DFT results

Formula & Symmetry & System & Functional & Result \\
\hline
monoclinic Bi2In4S9(001) surface & P21/m, no. 11 & top layer Bi, then S (out of InS2), S, InS (out of InS2) and In & r²SCAN+rVV10 & depth of empty surface states below the conduction band minimum 1.19 eV; half the trace of the surface stress tensor (tensile positive) 0.7 N/m \\
orthorhombic ordered GeSe0.5S0.5 & Pmc21, no. 26 & neutral Ge vacancy, 2a site (0, 0.11, 0), Ge-rich conditions & r²SCAN+rVV10 & E_f 1.4 eV \\